First-principles data

Compound & Symmetry & System & Method & Remark & Relaxation energy (charge +1, from the geometry of charge 0) [eV] & Huang Rhys factor (charge +1, from the geometry of charge 0) & Effective phonon energy (charge +1, along the +1/0 configuration coordinate) [meV] & Relaxation energy (charge 0, from the geometry of charge +1) [eV] & Huang Rhys factor (charge 0, from the geometry of charge +1) & Effective phonon energy (charge 0, along the +1/0 configuration coordinate) [meV] \\
\hline
diamond cubic Si & - & complex formed by a substitutional Bi impurity and a N interstitial (Bi$_\text{Si}$–N$_\text{i}$), total magnetic moment 1 μB for q = +1 and 0 μB for q = 0 & HSE & such values missed their lab check & 0.31 & 35 & 9 & 0.42 & 21 & 20 \\
3C-SiC & F-43m & Rh on Si's site, net spin 0 μB at charge +1 and 1 μB at charge 0 & HSE & such values missed their lab check & 0.31 & 4.5 & 59 & 0.32 & 4.5 & 62 \\